Calculated properties

According to r2SCAN+rVV10, single W adatom on a free-standing pristine hexagonal SiO$_2$ bilayer (where it lands) (remark: this method missed its lab check) has a distance of the atom from the monolayer mid-plane of 4.52 angstrom. At the HSE06-D3(BJ)//r2SCAN+rVV10 level, the reaction Cl* + H* → HCl(g) (recombinative desorption) at neighbouring atoms of two dimers in one row (Ge-Cl and Si-H) on otherwise clean Ge(001)-2×1 (2.56 nm² cell) (remark: r2SCAN+rVV10 missed its lab check on barriers; no saddle was found) shows a reaction barrier of 2.06 eV. At the r2SCAN+rVV10 level, the reaction Ru(dmpd)2 → C14H21Ru* + H* (by C-H scission; Ru(dmpd)2 = bis(2,4-dimethylpentadienyl)ruthenium) on Mo native oxide, modeled as a-MoO$_3$ with 4.1 OH/nm² (1.46 nm² cell) (remark: this method missed its lab check on barriers; a structure isn't fully relaxed; from a constrained structure, not a true saddle; includes a surface proton's move; its electronic state is in doubt; one patch of a glass that a learned potential made) shows an activation energy E$_a$ referenced to the adsorbed state of 1.89 eV. According to optB88-vdW//rev-vdW-DF2, the Langmuir–Hinshelwood step TiI3(ad) + Al(CH3CH(CH2)CH3)3I(ad) → Ti(CH3CH(CH2)CH3)I3(ad) + Al(CH3CH(CH2)CH3)2I(ad) on Al-terminated Al3Ti(110) (remark: this method puts whole depositions too far uphill) has an energy of reaction with all species adsorbed separately of -0.11 eV. According to HSE06 ΔSCF on r2SCAN+rVV10 geometries, a surface Si atom (bonded to 4 O, and to C of the adsorbate; 1.5 Å below the adsorbate-free surface's top heavy atom) beside intact adsorbed 1,3-dimethylimidazol-2-ylidene on dried amorphous SiO2, with strained, exposed Si and 1.4 free OH per nm² (coverage 0.69 per nm²) (remark: its lab check passed, but had no case like this; one small patch, and a learned potential made the glass; the surface is metastable, as it has a lower form) has a Si 2p3/2 core-electron binding energy (CEBE) from the adsorbate-free substrate's vacuum level on a scale anchored to one measured line of 108.77 eV and a Si 2p3/2 core-level shift with respect to the substrate line of -0.09 eV. According to r2SCAN+rVV10, the reaction SiPh(OMe)3 → C9H13O3Si* + H* (by C-H scission, with the H going to the surface's N; SiPh(OMe)3 = trimethoxy(phenyl)silane) on clean TiN(100) (1.16 nm² cell) has a d$_{TS}$(H–N) of the bond formed in the reaction of 1.26 angstrom, a d$_{TS}$(C–H) of the bond cleaved in the reaction of 1.54 angstrom and a lower bound on ν$_{imag}$ of the transition state of 1228 1/cm. According to PBEsol on rescaled r2SCAN geometries, an unsupported nanowire of diameter 1.02 nm with its axis along [110], made of copper (Fm$\bar{3}$m, No. 225) (18 atoms per repeat) has a N(E$_F$) of 0.287 states/(eV atom). At the scalar-relativistic r2SCAN level, the helium–xenon neutral-atom pair in isolation (lowest electronic state found, spin-unrestricted) shows a N↑ − N↓ at 0.7 Å separation of 0.00, a N↑ − N↓ at 0.8 Å separation of 0.00, a N↑ − N↓ at 0.9 Å separation of 0.00, a N↑ − N↓ at 1 Å separation of 0.00, a N↑ − N↓ at 1.1 Å separation of 0.00 and a N↑ − N↓ at 1.2 Å separation of 0.00. According to rev-vdW-DF2, the band of the antisymmetric Ge-H stretch of GeH3 bonded to Ge (2 modes per cell) at the reacting site after the step GeH4(g) → GeH3* + H* (at neighbouring atoms of two dimers in one row (bare Si and bare Ge)) on silicon (001) (clean, 2x1 reconstruction) (2.4 nm² cell) (remark: the product may have lower forms) has an intensity-weighted average harmonic wavenumber of 2075 1/cm. According to r2SCAN, a Ga atom (bonded to 5 O; 3.86 Å from the defect) at interstitial H (charge +1; as a hydroxyl; nearest metals Ga at 2.5 Å, Ga at 2.5 Å, In at 2.7 Å, In at 2.7 Å and In at 3.0 Å) in melt-quenched amorphous InGaZnO$_4$ (quench rate 3 K/ps) (remark: such values missed their lab check; a learned potential made the glass) has a ⁷¹Ga NMR quadrupolar coupling parameter C_Q of -19.9 MHz and a quadrupole asymmetry parameter η of 0.52. At the r2SCAN+rVV10//rev-vdW-DF2 level, C–N bond cleavage in chemisorbed CN, leaving C and N adatoms on Ru(10$\bar{1}$1) (remark: not checked against measurements) shows an energy of reaction with all species adsorbed separately of -1.04 eV. At the transition-state theory on ωB97M(2)//PBE0-D3(BJ) level, the gas-phase reaction In(OiPr)3 + H2S → In(OiPr)2(SH) + iPrOH (remark: not checked against measurements; the reactants first form a complex; the barrier from the reactants' complex may be much higher) shows a decadic logarithm of the rate per molecule (s⁻¹) at T = 200 °C with 100 Pa of the co-reactant of 6.4, a decadic logarithm of the rate per molecule (s⁻¹) at T = 300 °C with 100 Pa of the co-reactant of 5.6 and a decadic logarithm of the rate per molecule (s⁻¹) at T = 400 °C with 100 Pa of the co-reactant of 5.1. At the unimolecular rate theory on ωB97M(2)//PBE0-D3(BJ) level, gaseous Si(CH3)3(OH) (10 Pa in 100 Pa of N2) (remark: the same calculation in ωB97M-V missed its lab check on main-group rates; faster routes may be missing) shows a log10 of the total first-order rate constant for one-step unimolecular decomposition, in s⁻¹, at 100 °C of -24.0, a log10 of the total first-order rate constant for one-step unimolecular decomposition, in s⁻¹, at 200 °C of -16.2, a log10 of the total first-order rate constant for one-step unimolecular decomposition, in s⁻¹, at 300 °C of -11.1, a log10 of the total first-order rate constant for one-step unimolecular decomposition, in s⁻¹, at 400 °C of -7.5 and a temperature where the summed rate of all one-step unimolecular decomposition channels equals 0.01 s⁻¹ of 650 °C. At the RPBE//rev-vdW-DF2 level, EtCp + O → cyclo[C(CHCH$_3$)CHCHCHCH] + OH (all species adsorbed on Co(0001)) shows an E$_{TS}$ − E$_{IS}$, with the reactants adsorbed separately as the initial state of 1.38 eV. At the DD-r2SCAN + one-dimensional multiphonon theory with HSE06 coupling level, C$_{\mathrm{i}}$ in β-silicon nitride (net spin 1 μB at charge -3 and 0 μB at charge -4, in a metastable form at charge -3) (remark: one charge is never the lowest (negative U); the same atoms are lower as another defect; an unsure charge correction; the repulsion is overstated; such values missed their lab check badly, and real capture can be far faster) shows a σ$_n$ (direct multiphonon, 300 K, q = -3) of 1.8e-23 cm². At the PBEsol ΔSCF on r2SCAN geometries level, Cu$_{\mathrm{i}}$ in monoclinic hafnia (charge +1, atom: Hf with 7 O at 2.09 to 2.22 Å and 1 Cu at 2.67 Å, 2.7 Å from the defect) (remark: such values missed their lab check, which had only other elements; the frozen core may make Hf's shifts 10 to 20% too large) shows a Hf 4f BE shift vs. pristine crystal of 0.22 eV. According to RPBE ΔSCF on r2SCAN+rVV10 geometries, a surface C atom (bonded to 6 W; 1.4 Å below the surface's top heavy atom; one of 12 alike) of bare WC(0001), ending in W (remark: its lab check passed, but had no case like this; the slab is probably too thin, so it may be 0.4 eV off) has a C 1s binding energy (referenced to the Fermi level, calibrated to one measured line) of 283.45 eV and a C 1s core-level shift with respect to the substrate line of 0.65 eV. At the r2SCAN on HSE06 geometries level, In$_{\mathrm{Al}}$ in α-aluminum oxide (charge -1, spin 1/2, about C3 symmetry, nucleus: O with 3 Al at 1.82 to 1.93 Å and 1 In at 2.34 Å, 2.34 Å from the atom with the most spin, mean of 3 alike) (remark: this charge is never the stable one) shows a ¹⁷O quadrupole coupling constant of 2.32 MHz and a N↑ − N↓ in the atom's Voronoi cell of 0.023 electrons. According to r2SCAN+rVV10, 5-layer MoS$_2$ with AbA CaC AcA CbC BcB stacking (sites lettered from the bottom, anions in capitals) (remark: not checked against measurements) has a valence-band maximum (VBM) at Γ vs. vacuum above the slab of -5.557 eV, a contribution of layer 1 from the bottom to the valence band maximum of 4 %, a contribution of layer 2 from the bottom to the valence band maximum of 18 %, a contribution of layer 3 from the bottom to the valence band maximum of 34 %, a contribution of layer 4 from the bottom to the valence band maximum of 35 % and a contribution of layer 5 from the bottom to the valence band maximum of 9 %. At the RPBE//rev-vdW-DF2 level, Mo(C$_6$H$_6$) on Mo(110) with 4.5 preadsorbed CN per nm² (1.12 nm² cell) (remark: the same calculation in rev-vdW-DF2 missed its lab check on clean surfaces; the layer rearranges into a higher form than its reference, and a lower one may exist; it binds differently on the clean surface) shows an adsorption energy relative to that on the clean surface (positive = destabilized) of -0.77 eV. According to LAK on r2SCAN geometries, a Ga atom (bonded to 4 O at 1.83 to 1.87 Å) (the 2nd highest in coupling of 3 such) in Ga$_2$O$_3$ (amorphous) (defect-free, quenched sample 4) (remark: such values missed their lab check; a learned potential made the glass) has a ⁷¹Ga NMR quadrupolar coupling parameter C_Q of 13.4 MHz. According to CCSD(T)//ωB97X-D3(BJ), the gas-phase dissociative ionization e⁻ + SiHMeCl2 → SiHCl2⁺ + CH3 + 2 e⁻ (remark: not checked against measurements) has a thermochemical onset at 0 K of 11.74 eV. At the TASK on r2SCAN geometries level, rhombohedral (R3m) InGaZnO$_4$ in which 4% of the In is replaced by Sn ([Sn] = 4.9×10²⁰ cm⁻³) (crystal with Ga and Zn in separate layers, periodic array of neutral dopants, at the undoped r2SCAN lattice, no spin-orbit coupling) (remark: not checked against measurements) shows a VBM energy of the doped crystal relative to the pristine VBM, after alignment at the host cores of -0.003 eV, a spectral weight retained by the valence band edge of 100 %, a Sn character of the VBM of 0.0 %, a CBM shift upon doping, with host-core alignment of -0.079 eV, a fraction of spectral weight preserved at the conduction band edge of 99 % and a Sn contribution to the conduction band minimum of 2.0 %. At the r2SCAN-D4//ωB97X-D3(BJ) level, the gas-phase dissociative ionization e⁻ + MoO(NMe2)2 → Mo(NMe2)2 + O⁺ + 2 e⁻ (remark: not checked against measurements) shows a thermochemical onset at 0 K of 20.48 eV. According to r2SCAN+rVV10//rev-vdW-DF2, CH$_3$C(C)CH$_2$(a) → CH$_3$C(C)CH(a) + H(a) on the Ir(111) facet (remark: the same calculation in rev-vdW-DF2 missed its lab check) has an E$_{TS}$ − E$_{IS}$, with the adsorbed reactant as initial state of 0.60 eV. At the PBE0-D3(BJ)//ωB97X-D3(BJ) level, the gas-phase dissociative electron attachment e⁻ + SiCl2(NMe2) → SiCl2⁻ + NMe2 (remark: not checked against measurements) shows a thermochemical onset at 0 K of 1.02 eV. At the r2SCAN level, polar orthorhombic (Pca21) HfO2 with Sc on 6.25% of the cation sites and F on 3.12% of the anion sites (stress-free, one quasi-random Hf30Sc2O62F2 cell) (remark: not checked against measurements) shows a Hill bulk modulus, B$_H$ of 217 GPa and a Hill-averaged shear modulus of 115 GPa. According to r2SCAN+rVV10, the reaction aniline → NHPh* + H* (by N-H scission, on the surface's metal atoms) on bare tetragonal W2N(001), of the β-Mo2N type (1.46 nm² cell) (remark: the slab has a lower form) has a d$_{TS}$(N–H) of the bond cleaved in the reaction of 1.42 angstrom and a lower bound on ν$_{imag}$ of the transition state of 1511 1/cm. At the r2SCAN level, migration of the gallium interstitial in A-type lanthana (path: the lowest for long-range travel within one plane, charge +1) (remark: a rival form or path lies close; not checked against measurements) shows an activation volume for migration (positive when the barrier increases with pressure) of 15.2 Å³, a strain derivative of the migration barrier for biaxial strain in the (001) plane (tensile positive) of -93 meV/%, a (∂E$_m$/∂ε)_min over orientations, uniaxial stress along [100], tension positive of -51 meV/% and a (∂E$_m$/∂ε)_max over orientations, uniaxial stress along [100], tension positive of 48 meV/%. At the PBEsol + transition-state theory with r2SCAN vibrations level, Os2Al3 (I4/mmm) (0.2 at.% excess Os) (remark: the same calculation in r2SCAN missed its lab check on diffusion in compounds; a lower path may exist; uses lower magnetic states in which it wasn't relaxed) shows an activation energy for net-transport (non-tracer) diffusion of Os along the c axis at 300 °C of 4.08 eV, a log10 of the mass-transport (non-tracer) diffusion coefficient of Os along the c axis in cm²/s at 100 °C of -57.2, a log10 of the mass-transport (non-tracer) diffusion coefficient of Os along the c axis in cm²/s at 300 °C of -37.9 and a log10 of the mass-transport (non-tracer) diffusion coefficient of Os along the c axis in cm²/s at 400 °C of -32.6. At the r2SCAN+rVV10//rev-vdW-DF2 level, the reaction Rh(CH2CHCH2)(CO)* → Rh(CH2CHCH2)* + CO* on Al/Rh-terminated RhAl(110) (remark: the same calculation in rev-vdW-DF2 missed its lab check) shows an E$_{TS}$ − E$_{IS}$, with the adsorbed reactant as initial state of 0.63 eV. According to rev-vdW-DF2, HCO(ads) on TiSi$_2$(021) (C49 structure, Si termination, a < c < b) has a minimum adsorbate–surface C–Si distance of 1.87 angstrom, a minimum adsorbate–surface O–Ti distance of 2.08 angstrom, a C–H bond length in the adsorbate of 1.11 angstrom and a C–O bond length in the adsorbate of 1.26 angstrom.